Simulation summary

H interstitial in amorphous In-Si-O (In:Si = 5:1), mean over sites by DD-PBE0 (remark: a learned potential made the glass; not checked against measurements) -> position of the (+1/-1) defect level below the bottom of the conduction band (hydride centres only in the -1 state) -0.69 eV
the reaction cyclo[CCH(O)CH2CH2CCHCH2CH2]* → cyclo[CCH(O)CH2CH2CCHCHCH2]* + H* on Rh(100) by r2SCAN+rVV10//rev-vdW-DF2 (remark: the same calculation in rev-vdW-DF2 missed its lab check; the path may rise further; only an estimate, as no saddle converged) -> activation barrier relative to the adsorbed reactant 0.26 eV
gas-phase dissociative ionization e⁻ + CoH(iPr-amd) → Co(iPr-amd)⁺ + H + 2 e⁻, iPr-amd: N,N'-diisopropylacetamidinato by r2SCAN-D4//ωB97X-D3(BJ) (remark: not checked against measurements) -> 0 K thermochemical threshold energy 8.76 eV
single interstitial Ir atom in a-Ga2O3, charge +2, mean over cells by r2SCAN (remark: a learned potential made the glass; charge or spin leaves the guest in some cells) -> Bader charge of iridium (Ir) at the beginning of the diffusion hop 1.16 e, total magnetization at the starting point of the migration path 1 μB, minimum Ir–neighbour separation at the beginning of the migration path 1.96 Å, glass strain energy at the initial minimum of the migration path 4.41 eV
clean (100) surface of TiN, C atom (bonded to 2 H, C and Ru) of intact adsorbed RuCpEt(CO)2, coverage 0.86 per nm² by r2SCAN+rVV10 -> C–H bond length 1.10 Å, d(C–C) 1.52 Å, C–Ru bond length 2.15 Å, perpendicular height above the outermost heavy atom of the adsorbate-free substrate 3.1 Å
gas-phase abstraction reaction between Cu(acac)2 and chlorine atoms producing Cu(CH3C(O)CHC(CH2)O)(acac) plus HCl, acac: acetylacetonate by PBE0-D3(BJ)//ωB97X-D3(BJ) (remark: the same calculation in ωB97M-V missed its lab check on transition metals' reaction enthalpies) -> enthalpy change of the reaction at 298 K -42.6 kJ mol⁻¹
near-interface O vacancy in SiO2/Si(110), 2.4 Å into the amorphous SiO2 from interface 1, at a site bonded to 2 Si by r2SCAN (remark: one site in one model; one charge is only metastable; the same calculation in HSE06 missed its lab check) -> thermodynamic transition level ε(+1/0) relative to the Si valence band maximum -2.54 eV
adsorbate-free Mo(110), band of the C-C stretch of CH3 bonded to C (2 modes per cell) at the reacting site after the step ZnEt2 → ZnEt* + Et*, 1.1 nm² cell by rev-vdW-DF2 (remark: such values missed their lab check in r2SCAN+rVV10; the product may have lower forms) -> intensity-weighted mean harmonic frequency 973 1/cm
NiSi2 (space group Fm-3m), fluorite-type structure, in shear on (111) along [11-2], other stresses relaxed by PBEsol (remark: the same calculation in r2SCAN missed its lab check) -> ideal shear strength (ISS) taken as the first peak in true stress 14.1 GPa
decomposition of surface-bound CH3OH to surface-bound CH2OH and H on Ir(211) with 1.8 coadsorbed CH2CHCH2 per nm², 1.09 nm² cell by optB88-vdW//rev-vdW-DF2 (remark: the same calculation in rev-vdW-DF2 missed its lab check on clean surfaces' barriers) -> activation barrier relative to the adsorbed reactant 0.61 eV, E_TS − E(separately adsorbed products) 1.29 eV, change in transition-state energy from the clean surface, with both energies relative to the gas 0.20 eV
RuO2 (space group P4_2/mnm), S(i) diffusion, in the fastest direction, nearly isotropic, under 1 bar of S2, as if the solution stayed dilute and no compound formed by RPBE + harmonic transition-state theory on rescaled r2SCAN geometries and vibrations (remark: not checked against measurements; run without spin, though r2SCAN would give the crystal moments; a lower path may have been missed) -> log₁₀ of the permeability Φ (atoms m⁻¹ s⁻¹) at 100 °C -44.0, log₁₀ of the permeability Φ (atoms m⁻¹ s⁻¹) at 400 °C -16.8, log₁₀ of the permeability Φ (atoms m⁻¹ s⁻¹) at 800 °C -4.1
P2O5-SiO2 glass with an atomic ratio Si:P of 8:1 (model composition Si32P4O74), one Ar atom, at one cell's bottleneck, in a ring of 9 Si, 1 P and 10 O atoms, centred 1.56 Å from the nearest atom of the undisturbed glass, closest contact Ar to O 2.63 Å by r2SCAN+rVV10 (remark: the glass is a bond-switching model) -> distance covered in the barrier-crossing hop 3.8 Å, net displacement of the most displaced host atom in the barrier-crossing event 1.6 Å, diffusion barrier of that individual hop from its less stable site, with coarser settings 0.70 eV, single-hop migration barrier from the deeper site (coarser settings) 1.23 eV
Si(001)-(2×1):H surface (termination intact outside the sites involved), gain peak (mostly the O-H stretch of OH bonded to Si) in the infrared difference spectrum (after less before, reacting groups only, field normal to the surface, 20 cm-1 line width) of the step H2O(g) → OH* + H* (at the two atoms of one dimer (bare Si and bare Ge)), 2.4 nm² cell by r2SCAN+rVV10 (remark: not checked against measurements; the product may have lower forms) -> integrated absorption intensity A gained per cell, as for one IR line of equal height 7.3 km/mol
an extra Ir atom in amorphous SnO2, Fermi level at mid-gap by PBEsol on r2SCAN geometries (remark: not checked against measurements; a learned potential made the glass; no lower charge was tried; the cell was lower at charge 0, +1, +2 and +3, which isn't counted; charge or spin leaves the guest in some cells) -> q of the most stable charge state -1 e
a-InGaZnO (In:Ga:Zn = 2:1:3), O atom (neighbours Zn at 1.94 Å (which has 3 O), Zn at 1.97 Å (3 O), Zn at 2.01 Å (4 O), Zn at 2.06 Å (4 O); 3.24 Å from the defect) at an O vacancy (charge 0; the missing O was bonded to 2 In and 2 Zn; nearest metals In at 1.3 Å, Zn at 2.1 Å, In at 2.4 Å, Zn at 3.1 Å and Zn at 3.1 Å) by r2SCAN ΔSCF (remark: not checked against measurements; a learned potential made the glass) -> E_B(O 1s) − ⟨E_B(O 1s, defect-free film)⟩ 0.41 eV
amorphous Ga2O3, O atom (bonded to 3 Ga; 3.05 Å from the defect) at interstitial H (charge -1; as H on metal; nearest metals Ga at 1.6 Å, Ga at 2.5 Å, Ga at 3.0 Å, Ga at 3.2 Å and Ga at 3.3 Å) by HSE06 on r2SCAN geometries (remark: such values missed their lab check; a learned potential made the glass; usually not the lowest form at this charge; includes a lasting rearrangement of the glass) -> ¹⁷O quadrupole coupling constant (C_Q) 5.32 MHz
amorphous Ga-Zn-O with Ga:Zn = 1:5, O atom (bonded to 1 Ga and 2 Zn; 2.95 Å from the defect) at an O vacancy holding one H (charge +1; as H on metal; the missing O was bonded to 1 Ga and 3 Zn; nearest metals Ga at 1.8 Å, Zn at 2.1 Å, Zn at 2.6 Å, Zn at 2.8 Å and Ga at 3.2 Å) by r2SCAN (remark: such values missed their lab check; a learned potential made the glass) -> ¹⁷O quadrupole coupling constant (C_Q) 5.06 MHz, asymmetry parameter η of the electric field gradient tensor 0.38
amorphous InGaZnO4 of low density (5.24 g/cm³), In atom (bonded to 4 O; 3.73 Å from the defect) at an O vacancy with one H 4.2 Å away (charge -1; as H on metal; the missing O was bonded to 2 In and 1 Zn; the metals nearest to the vacant site are In at 1.6 Å, In at 1.8 Å, Zn at 2.2 Å, Zn at 2.6 Å and In at 3.4 Å) by HSE06 on r2SCAN geometries (remark: such values missed their lab check, which had only other elements; a learned potential made the glass; metals trap two of the electrons, and in HSE06 such forms are almost never as stable as charge +1) -> QCC C_Q for In-115 282 MHz
ZnTe (space group F-43m), Bi on Te's site, in the growth that favours it most, with chemical potentials relative to the elements of 0 eV for Bi and -1.07 eV for Te by r2SCAN+rVV10 with HSE06 band edges (remark: not checked against measurements) -> energy of formation for net charge +1 with the electron chemical potential at the VBM 0.92 eV, energy of formation for net charge 0 with the electron chemical potential at the VBM 1.14 eV, energy of formation for net charge -1 with the electron chemical potential at the VBM 1.80 eV, defect formation energy E^f for a mid-gap Fermi level 0.64 eV
AlN, complex of a B atom occupying an Al lattice site and a Hf atom occupying an Al lattice site, charge 0, spin 1/2, about C1 symmetry by r2SCAN on HSE06 geometries -> combined contribution of all aluminum atoms to the net spin magnetisation 0.27 electrons, combined contribution of all boron atoms to the net spin magnetisation 0.03 electrons, combined contribution of all hafnium atoms to the net spin magnetisation 0.39 electrons, combined contribution of all nitrogen atoms to the net spin magnetisation 0.31 electrons
a regular O atom (as a self-trapping site) near the interface of amorphous Al2O3 on amorphous InGa3Zn2O8, 1.9 Å into the amorphous Al2O3 from interface 2, at a site bonded to 2 Al by HSE06 (remark: one site in one model; this method missed its lab check) -> 17O isotropic hyperfine interaction at the main spin-bearing atom, charge state +1 -64.4 MHz
single hydrogen atom on the (10-10) face of ruthenium by r2SCAN+rVV10 (remark: this method missed its lab check on barriers; the slab's magnetism may be an artefact) -> lowest-barrier direction's hop activation energy 0.157 eV
GaP, complex of a N atom occupying a P lattice site and a P vacancy, charge 0, spin 1/2, about C1 symmetry, nucleus: Ga with 4 P at 2.36 to 2.37 Å, 3.93 Å from the atom with the most spin by DD-PBE0 on HSE06 geometries (remark: this charge is never the stable one) -> atomic spin population (Voronoi partitioning) 0.019 electrons
SiO2/strained-Si0.75Ge0.25(001) (in-plane lattice constant of Si), Si atom (bonded to 4 Si at 2.34 to 2.62 Å; 2.1 Å from the defect's centre; 3.4 Å into the Si0.75Ge0.25 from the interface) at a Ge vacancy (charge -1; spin moment 1 μB; 2.1 Å into the Si0.75Ge0.25 from the interface) in a stack by HSE06 ΔSCF (remark: atoms' shifts narrowly missed their lab check; one small model of the interface; the alloy is an ordered stand-in; the mean of any spin-split line; the frozen core made Si's shifts 12% too large in test molecules) -> Si 2p XPS peak shift towards higher binding energy from the mean peak position inside defect-free Si0.75Ge0.25 -0.89 eV